## reconstructed clean β-Ga2O3(010) surface after adsorption of 5.1 HF molecules per nm², 1.37 nm² surface cell
r2SCAN+rVV10 results
remark: a rebuilt layer, which a real surface needn't reach
mean Bader charge (added F bonded to 1 Ga): -0.75 e
mean F-Ga bond length (added F bonded to 1 Ga): 1.779 Å

## tetragonal (P42/nmc) ZrO2 with La on 12.5% of the cation sites, Ti on 6.25% of the cation sites and compensating vacancies on 3.12% of the O sites, stress-free, one quasi-random Zr26La4Ti2O62 cell
r2SCAN results
remark: not checked against measurements; the tetragonal cell is distorted, and is tetragonal only on average
shortest edge of the pseudocubic cell: 5.160 Å
middle edge of the pseudocubic cell: 5.202 Å
longest edge of the pseudocubic cell: 5.205 Å

## amorphous In-Ga-Zn-O (In:Ga:Zn = 1:1:2), Ga atom (neighbours O at 1.87, 1.95, 1.95 and 1.98 Å; H at 1.72 Å; nearest metal Zn at 2.90 Å; 1.72 Å from the defect) at interstitial H (charge -1; as H on metal; nearest metals Ga at 1.7 Å, In at 1.9 Å, Zn at 2.7 Å, In at 3.1 Å and Zn at 3.2 Å)
LAK on r2SCAN geometries results
remark: such values missed their lab check; a learned potential made the glass; usually not the lowest form at this charge
quadrupole coupling C_Q of ⁷¹Ga: 16.4 MHz
field-gradient asymmetry η: 0.46

## H3PO4 attack on a Si(OSiH3)(OH)2-OH cluster representing SiO2 with Si–O bond rupture in aqueous medium, extra explicit waters: 3, etchant: 1 M, mechanism: associative
PBE0-D3(BJ)/SMD//B3LYP-D4 results
remark: this method missed its lab check; the change with temperature is unreliable
log10 of the Eyring rate per bond in s⁻¹ (80 °C, 1 mol/L of etchant): 3.2
log10 of the Eyring rate per bond in s⁻¹ (160 °C, 1 mol/L of etchant): 3.0

## underdense amorphous InGaZnO4 of density 5.53 g/cm³, Zn atom (bonded to 3 O and 1 H; to 4 O without the defect; 1.77 Å from the defect) at an O vacancy holding one H (charge +1; as H on metal; the missing O was bonded to 2 In, 1 Ga and 1 Zn; nearest metals Ga at 1.7 Å, Zn at 2.0 Å, In at 2.6 Å, In at 2.9 Å and Ga at 3.2 Å)
r2SCAN results
remark: such values missed their lab check; a learned potential made the glass
quadrupole coupling C_Q of ⁶⁷Zn: -24.5 MHz
field-gradient asymmetry η: 0.70

## clean (10-10) face of GaN, reaction Mg (adatom) + Ga (top layer) → Mg (top layer) + Ga (adatom) (incorporation of an adatom), 1.32 nm² surface cell
r2SCAN+rVV10 results
mean length of the Mg atom's bonds to the host (as an adatom): 2.69 Å
mean length of the Mg atom's bonds to the host (in the top layer): 2.00 Å

## Pca2_1 ZrO2:Ge with 3.12% Ge on the cation sublattice and 3.12% uncompensated O vacancies on the O sublattice, no applied stress, random alloy modelled by one Zr31GeO62 SQS, single-domain, axis convention: 1 the longest axis, 3 parallel to P on the fluorite-referenced branch
r2SCAN+rVV10 results
clamped-ion piezoelectric constant e33: 0.65 C/m²
internal-strain part of the piezoelectric constant e33: -2.31 C/m²
clamped-ion elastic constant C33: 406 GPa

## orthorhombic Ca2AgSi3 in Fmmm, r2SCAN-optimized geometry with lattice parameters a < b < c
HSE06 + Boltzmann transport with a constant mean free path results
remark: the same calculation in r2SCAN missed its lab check; the mean Hall coefficient's sign depends on the scattering that is assumed; so anisotropic that a polycrystal's value can lie far from the mean
apparent carrier density from the size of the mean Hall coefficient at 295 K: 2.12 ×10²² cm⁻³
Hall mobility at 295 K per nm of mean free path: 0.441 cm²/(V s)

## interstitial O near the a-Al2O3/a-InGaZnO4 interface, 2.3 Å into the amorphous Al2O3 from interface 1, bonded to 1 Al + 1 In + 1 O at charge +1, bonded to 2 Al + 1 In at charge -2, Fermi level at the VBM of amorphous InGaZnO4, against O2 molecules
r2SCAN results
remark: one site in one model; not checked against measurements
formation energy (charge +1): 0.69 eV

## tetragonal Al3Nb in I4/mmm, cobalt substituting for aluminum, D0_22-ordered, aluminum site at Wyckoff 2b
PBEsol results
local magnetic moment of the Co defect atom along the cell's: 1.52 μB

## Mo deposition on an Mo(110) substrate by thermal ALD with sequential exposures to MoCl4 and then Si2H6, doses: 10 Pa for 2 s then 100 Pa for 10 s, with 5 s purges
a mean-field microkinetic model on r2SCAN+rVV10//rev-vdW-DF2 (worse than guessing on published processes) results
remark: this model missed its lab check; some by-products' volatility is assumed; self-limited growth, with solid MoSi2 favoured
net Mo growth per cycle (200 °C): 0.92 atoms/nm²
net Mo growth per cycle (300 °C): 2.6 atoms/nm²

## AlN in F-43m, In on Al's site at the intrinsic stacking fault on (111), charge 0
r2SCAN (VASP) results
Bader charge of In (on the site nearest the fault plane): 1.5 e
shortest In-N distance (on the site nearest the fault plane): 2.094 Å
displacement of In off its site (on the site nearest the fault plane): 0.01 Å
Bader charge of In (far from the fault): 1.5 e
shortest In-N distance (far from the fault): 2.096 Å
displacement of In off its site (far from the fault): 0.01 Å

## calcium-doped HfO2 in the polar Pca2_1 phase, Ca on 3.12% of cation sites with compensating V_O on 1.56% of O sites, no applied stress, random alloy modelled by one Hf31CaO63 SQS, single-domain, axis convention: 1 the longest axis, 3 parallel to P on the fluorite-referenced branch
HSE06 results
remark: not checked against measurements
elastic constant C11: 366 GPa
elastic constant C22: 405 GPa
elastic constant C33: 404 GPa
elastic constant C23: 130 GPa
elastic constant C13: 107 GPa
elastic constant C12: 141 GPa

## methylated amorphous SiO2 (a model of SiOCH), with 2.8 Si-CH3 and 1.4 OH per nm², bis(ethylcyclopentadienyl)ruthenium adsorbed on a full inhibitor layer of (dimethylamino)dimethyl(3,3,3-trifluoropropyl)silane (bound by SiMe2(C2H4CF3)(NMe2) + H* → SiC5H10F3* + C2H7N; 0.7 per nm²), 1.45 nm² cell, gas at 10 Pa
transition-state theory on r2SCAN+rVV10 results
remark: not checked against measurements; one patch of a glass that a learned potential made; the slab may have a lower form; with estimated vibrations
log10 of the equilibrium fractional coverage by the intact molecule, ignoring reactions (250 °C): -8.3

## *CH3C(O)NCH2 + *O → *CH3C(O)NCH + *OH on Rh(111)
r2SCAN+rVV10//rev-vdW-DF2 results
remark: not checked against measurements; the slab's lower magnetic state isn't used
reaction energy (each species adsorbed separately): 0.30 eV

## wurtzite GaN in P63mc, Co on Ga's site, charge -1, spin 3/2, about C3v symmetry, nucleus: Ga with 4 N at 1.92 to 1.96 Å, 3.16 Å from the atom with the most spin, mean of 3 alike
DD-PBE0 on HSE06 geometries results
quadrupole coupling eQVzz/h of ⁶⁹Ga: -10.7 MHz
net spin on the atom (in its Voronoi cell): 0.004 electrons

## bond scission in CH3C(C)(CH2)NH2* to give CH3C(C)CH2* and NH2* on a β-Mo2N(001) slab terminated by Mo and N atoms
r2SCAN+rVV10//rev-vdW-DF2 results
remark: the same calculation in rev-vdW-DF2 missed its lab check
activation barrier from the adsorbed reactant: 1.08 eV

## amorphous Al2O3 with 7.2 OH per nm², carrying the product of Mo(cht)(CO)3 → Mo(cht)(CO)2* + CO, reaction Mo(cht)(CO)2* + H2 → Mo(cht)(CO)(H2)* + CO, 1.11 nm² cell, gas at 10 Pa
transition-state theory on ωB97M-V//r2SCAN+rVV10 results
remark: not checked against measurements; one patch of a glass that a learned potential made; the ligand could probably leave far faster unaided; the slab has a lower form
log10 of the rate constant of the reaction from the adsorbed state in s⁻¹ (250 °C): -1.4

## scandium-doped Hf0.5Zr0.5O2 in the polar Pca2_1 phase, Sc on 6.25% of cation sites with compensating V_O on 1.56% of O sites, (001)-oriented film at -1% biaxial strain, single Hf15Zr15Sc2O63 special quasirandom structure
r2SCAN+rVV10 results
effective coordination number of Sc: 6.3
mean bond length of Sc: 2.128 Å
effective coordination number of Hf: 6.7
mean bond length of Hf: 2.121 Å
effective coordination number of Zr: 6.7
mean bond length of Zr: 2.134 Å

## T-phase (P42/nmc) Hf0.5Zr0.5O2 (100) film with 8 layers of metal ions and vacuum on both sides, cations ordered in alternating Hf and Zr planes, 2 H2O added to each face of the 37 Å² surface cell, Miller indices for a 3.6 × 3.6 × 5.2 Å cell
r2SCAN on r2SCAN+rVV10 geometries results
remark: the same calculation in r2SCAN+rVV10 missed its lab check; rough, as the bare film leaves this phase
energy change from the bare film (per H2O taken up, negative if favorable): -1.378 eV

## P42/nmc-phase ZrO2 whose cation sites are 3.12% Ba and whose O sites are 1.56% vacant, the vacancies compensating the dopant, film constrained in plane to the (111) net of the polar phase, biaxially strained by +2%, own lowest-energy orientation, alloy modeled by one Zr31BaO63 SQS
r2SCAN+rVV10 results
remark: the tetragonal cell is distorted, and is tetragonal only on average
volume per cation site: 34.60 Å³
mean in-plane stress (positive if tensile): 3.7 GPa

## orthorhombic Ta3N5, copper interstitial, μi = μi(pure element) for every species
r2SCAN with HSE06 band edges results
remark: a lower state may be missing; not checked against measurements
formation energy with Fermi level in mid gap: 0.37 eV
most stable charge with Fermi level in mid gap: 1 e

## gas-phase dissociative ionization e⁻ + Si(vinyl)Cl2 → SiCl2⁺ + C2H3 + 2 e⁻
r2SCAN-D4//ωB97X-D3(BJ) results
remark: not checked against measurements
thermochemical threshold energy at 0 K: 11.80 eV

## amorphous In-Ga-Zn oxide (In:Ga:Zn = 1:3:2), In atom (with a share of the trapped electrons; neighbours O at 2.19, 2.23, 2.35, 2.45 and 2.55 Å; nearest metal Zn at 2.72 Å; 2.04 Å from the defect) at an O vacancy (charge 0; the missing O was bonded to 1 In, 1 Ga and 1 Zn; nearest metals Zn at 1.7 Å, In at 2.0 Å, Ga at 2.6 Å, Zn at 3.2 Å and Ga at 3.6 Å)
HSE06 on r2SCAN geometries results
remark: such values missed their lab check, which had only other elements; a learned potential made the glass
quadrupole coupling C_Q of ¹¹⁵In: 377 MHz
field-gradient asymmetry η: 0.30

## fluorinated bixbyite In2O3(111), with 3.4 F per nm², reaction In* + 3 F* + 2 Hhfac(g) → In vacancy + InF(hfac)2(g) + 2 HF(g) at a top In atom (originally bonded to 3 O and 3 F), 1.78 nm² cell
RPBE//r2SCAN+rVV10 results
remark: r2SCAN+rVV10 missed its lab check on which materials etch
overall reaction energy per atom removed: 3.20 eV

## lutetium-doped Hf0.5Zr0.5O2 in the polar Pca2_1 phase, Lu on 6.25% of cation sites with compensating V_O on 1.56% of O sites, (001) film with εxx = εyy = +2% in the film plane, one quasirandom Hf15Zr15Lu2O63 supercell, monodomain, index 1 for the long axis, index 3 for the polarization direction relative to fluorite
r2SCAN results
remark: not checked against measurements
piezoelectric constant e33: -1.86 C/m²
piezoelectric constant e31: -3.03 C/m²
piezoelectric constant e32: -1.88 C/m²
piezoelectric constant e15: -0.58 C/m²
piezoelectric constant e24: 0.43 C/m²

## gas-phase dissociative electron attachment e⁻ + Hf(NMe2)(OH)2 → Hf(OH)2⁻ + NMe2
CCSD(T)//ωB97X-D3(BJ) results
remark: not checked against measurements
thermochemical threshold energy at 0 K: 3.54 eV

## an adlayer of atomic Ni on Si-terminated NiSi2(111), 1.15 nm² cell
optB88-vdW//rev-vdW-DF2 results
remark: not checked against measurements; the surface itself rearranges
mean formation energy per adsorbate (13.0 per nm², against Ni(s)): -0.32 eV
mean formation energy per adsorbate (15.6 per nm², against Ni(s)): -0.32 eV
mean formation energy per adsorbate (16.5 per nm², against Ni(s)): -0.27 eV
mean formation energy per adsorbate (18.2 per nm², against Ni(s)): -0.18 eV

## amorphous In-Zn-O with In:Zn = 1:1, Zn atom (neighbours O at 1.90, 1.94 and 2.00 Å; H at 1.69 Å; nearest metal Zn at 2.88 Å; 1.69 Å from the defect) at an O vacancy holding one H (charge +1; as H on metal; the missing O was bonded to 3 In and 1 Zn; nearest metals Zn at 1.9 Å, In at 2.2 Å, In at 2.6 Å, In at 2.7 Å and Zn at 2.7 Å)
r2SCAN results
remark: such values missed their lab check; a learned potential made the glass
quadrupole coupling C_Q of ⁶⁷Zn: 16.1 MHz
field-gradient asymmetry η: 0.21

## clean Ru(0001) surface, reaction [CH3S]* + HfCl4 → Cl* + [CH3S]HfCl3 at a full inhibitor layer of methanethiol (bound by MeSH → CH3S* + ½ H2; 6.3 per nm²), 1.57 nm² supercell
rev-vdW-DF2//r2SCAN+rVV10 results
remark: not checked against measurements; the separated products may be too high
reaction energy (from the separated reactants to the separated products): 1.23 eV

## Σ3 (111)[1-10] symmetric tilt grain boundary in L12 Al3Sc
PBEsol + Landauer transport results
remark: the same calculation in r2SCAN missed its lab check on pure metals' clean boundaries
specific resistance: 0.722 fΩ m²
mean electron reflection probability: 28.3 %
Landauer conductance per area: 0.3924 ×10¹⁵ S/m²

## bare C54-TiSi2(001), C atom (in C4H10N; bonded to 2 H, N and C; one of 2 alike) of reacted Ta(NtBu)(NEt2)3 (split into C12H29N3Ta (on Si and Ti) and C4H10N (on Si and Ti)), coverage 0.64 per nm²
PBEsol ΔSCF on r2SCAN+rVV10 geometries results
remark: its lab check passed, but had no case like this; the thin slab distorts; the surface is metastable, as it has a lower form; other products may be lower
core-level C 1s binding energy (from the Fermi level, calibrated to one measured line): 285.71 eV